DFT results

1. Ga2O3 glass, reaction Ga-O + H2O → Ga-OH + H-O of one molecule with one Ga-O bond, one site picked for a low-lying product, d(Ga–O) = 1.79 Å, ∠Ga–O–Ga = 103°, attacked Ga bound to 4 O, leaving O to 2 Ga: PBE0-D3(BJ) on r2SCAN+rVV10 geometries (remark: barely checked against measurements; a learned potential made the glass; other bonds change too; probably about 0.2 eV too low, to judge by coupled cluster on molecules; the search is unsure in glasses with a metal; the attacked bond doesn't fully break) ΔE‡ (relative to the separated gas molecule and glass) -0.23 eV
2. amorphous SiO2 with 4.1×10¹⁴ OH/cm², reaction O-H* + MoO2Cl2 → O-MoO2Cl* + HCl at a full inhibitor layer of aniline (bound by aniline + OH* → C6H6N* + H2O; 3.4 per nm²), slab cell with a surface area of 1.45 nm²: HSE06-D3(BJ)//r2SCAN+rVV10 (remark: not checked against measurements; one patch of a glass that a learned potential made; the slab has a lower form) saddle-point energy relative to the isolated reactants 1.12 eV, transition-state energy relative to the adsorbed state 1.82 eV, ΔE_rxn (separated reactants → adsorbed products) -0.20 eV, energy of the separated products relative to the separated reactants 0.17 eV
3. amorphous Al2O3 with 7.2×10¹⁴ OH/cm², reaction O-H* + Ru(EtCp)2 → O-Ru(EtCp)* + EtCpH (Ru(EtCp)2 = bis(ethylcyclopentadienyl)ruthenium) at a full inhibitor layer of aniline (bound by aniline + OH* → C6H6N* + H2O; 4.5 per nm²), less one molecule per cell,, slab cell with a surface area of 1.11 nm²: optB88-vdW//r2SCAN+rVV10 (remark: not checked against measurements; a surface atom is drawn up, over an unknown barrier; from a constrained structure, not a true saddle; one patch of a glass that a learned potential made; the slab has a lower form) saddle-point energy relative to the isolated reactants 3.47 eV, change in transition-state energy due to the inhibitor (inhibited − uninhibited, most favorable site on each) 2.93 eV
4. organosilicate glass (SiCOH) with CH2 as a quarter of its bridges (modelled as Si32C16O48H32), reaction Si-O + HBr → Si-Br + H-O of one molecule with one Si-O bond, at one 1.64 Å bond picked for a low transition state, with the attacked Si bonded to 3 O and 1 C, and the leaving O to 2 Si at an angle of 135° to the bond: r2SCAN+rVV10 (remark: barely checked against measurements; the glass is a bond-switching model; probably about 0.2 eV too low, to judge by coupled cluster on molecules) ΔE‡ (relative to the separated gas molecule and glass) 0.95 eV, activation barrier ΔE‡ referenced to the molecule's most stable precursor state at the bond 1.07 eV
5. clean TiN(100) surface, reaction [C4H9S]* + HfCl4 → Cl* + [C4H9S]HfCl3 at a full inhibitor layer of butanethiol (bound by BuSH → C4H9S* + ½ H2; 5.6 per nm²), less one molecule per cell,, slab cell with a surface area of 1.78 nm²: r2SCAN+rVV10 (remark: not checked against measurements; from a constrained structure, not a true saddle; the constraint may raise the top; the products lie above the transition state; the reference layer relaxed to a lower form) saddle-point energy relative to the isolated reactants 0.51 eV
6. amorphous Si3N4 with 4.3 NH2 and 4.3 NH per nm², reaction N-H* + Hf(NMe2)4 → N-Hf(NMe2)3* + HNMe2 (Hf(NMe2)4 = tetrakis(dimethylamido)hafnium) at a full inhibitor layer of HCOOH (bound by HCOOH + NH2* → CHO2* + NH3; 4.3 per nm²), less one molecule per cell,, 1.16 nm² cell: ωB97M-V//r2SCAN+rVV10 (remark: not checked against measurements; an unconfirmed saddle; its edge-sharing tetrahedra may be unusually reactive; one patch of a glass that a learned potential made; the slab has a lower form) saddle-point energy relative to the isolated reactants -0.53 eV, transition-state energy relative to the adsorbed state 0.68 eV, change in transition-state energy due to the inhibitor (inhibited − uninhibited, most favorable site on each) 0.46 eV
7. amorphous TiO2 with 4.1×10¹⁴ OH/cm², reaction [C6H5N]H* + Ru(EtCp)2 → [C6H5N]Ru(EtCp)* + EtCpH (Ru(EtCp)2 = bis(ethylcyclopentadienyl)ruthenium) at a full inhibitor layer of aniline (bound by aniline + OH* → C6H6N* + H2O; 2.7 per nm²), slab cell with a surface area of 1.46 nm²: optB88-vdW//r2SCAN+rVV10 (remark: not checked against measurements; an unconfirmed saddle; one patch of a glass that a learned potential made) saddle-point energy relative to the isolated reactants 0.98 eV, transition-state energy relative to the adsorbed state 2.42 eV
8. clean Ru(0001), reaction Ru(dmbd)(CO)3 → Ru(dmbd)(CO)2* + CO* (Ru(dmbd)(CO)3 = tricarbonyl(2,3-dimethylbutadiene)ruthenium) at a full inhibitor layer of butanal (bound by butanal → C4H7O* + ½ H2; 3.8 per nm²), slab cell with a surface area of 1.57 nm²: optB88-vdW//r2SCAN+rVV10 (remark: not checked against measurements; an unconfirmed saddle; the inhibitors move aside, over an unknown barrier; the top may be a constrained point on the way into the layer) saddle-point energy relative to the isolated reactants 0.51 eV, transition-state energy relative to the adsorbed state 1.26 eV
9. clean Mo(110), reaction MoCp2H2 → MoH(C5H5)2* + H* (MoCp2H2 = bis(cyclopentadienyl)dihydridomolybdenum) at a full inhibitor layer of acetic acid (bound by AcOH → C2H3O* + O* + ½ H2; 3.9 per nm²), slab cell with a surface area of 1.54 nm²: optB88-vdW//r2SCAN+rVV10 (remark: not checked against measurements; a higher saddle may lie on the way; a spectator ligand has slipped on or left its metal) saddle-point energy relative to the isolated reactants -0.11 eV, transition-state energy relative to the adsorbed state 0.13 eV, change in transition-state energy due to the inhibitor (inhibited − uninhibited, most favorable site on each) 2.65 eV
10. clean (001) surface of C54-TiSi2, reaction Ru(tmm)(CO)3 → Ru(tmm)(CO)2* + CO* (Ru(tmm)(CO)3 = tricarbonyl(trimethylenemethane)ruthenium) at a full inhibitor layer of trimethoxy(propyl)silane (bound by Si(nPr)(OMe)3 → SiC5H13O2* + CH3O*; 1.3 per nm²), slab cell with a surface area of 1.57 nm²: optB88-vdW//r2SCAN+rVV10 (remark: not checked against measurements; the inhibitors move aside, over an unknown barrier; the slab has a lower form; the top may be a constrained point on the way into the layer) saddle-point energy relative to the isolated reactants -0.55 eV, change in transition-state energy due to the inhibitor (inhibited − uninhibited, most favorable site on each) 1.64 eV
11. clean Cu(111), reaction Hf(NMe2)4 → Hf(NMe2)3* + NMe2* (Hf(NMe2)4 = tetrakis(dimethylamido)hafnium) at a full inhibitor layer of ethanol (bound by EtOH → C2H5O* + ½ H2; 4.7 per nm²), less one molecule per cell,, slab cell with a surface area of 1.48 nm²: r2SCAN+rVV10 (remark: not checked against measurements; an unconfirmed saddle; the inhibitors move aside, over an unknown barrier) saddle-point energy relative to the isolated reactants -0.14 eV, transition-state energy relative to the adsorbed state 0.85 eV
12. bare W(110), reaction Hf(MeCp)2Me(OMe) → C14H19HfO* + H* (by C-H scission; Hf(MeCp)2Me(OMe) = methoxo(methyl)bis(methylcyclopentadienyl)hafnium) at a full inhibitor layer of aniline (bound by aniline → C6H6N* + ½ H2; 2.0 per nm²), 1.48 nm² cell: rev-vdW-DF2//r2SCAN+rVV10 (remark: not checked against measurements) saddle-point energy relative to the isolated reactants -0.11 eV, transition-state energy relative to the adsorbed state 0.82 eV, change in transition-state energy due to the inhibitor (inhibited − uninhibited, most favorable site on each) 2.28 eV, ΔE_rxn (separated reactants → adsorbed products) -0.82 eV